Computed values

CaAg2CrF8 in P2/m by r²SCAN+U => bulk modulus 31 GPa